Task: estimate the r²SCAN result for RbZnBrCl2 (Pnma).
Answer: formation energy from the elements -1.65 eV per atom

Q: What does r²SCAN+rVV10 give for CsRbSnSiTe4 (P21/c)?
A: The formation energy from the elements is -0.70 eV per atom.